Computed values

We ran r2SCAN meta-GGA on AlHfTi4 (space group Cmmm) and found that its log moment slope with log volume is 18.4.
We ran r2SCAN meta-GGA on GeHfMn (space group P4/nmm) and found that its log moment slope with log volume is 2.46 and its hydrostatic bulk modulus is 74.8 GPa.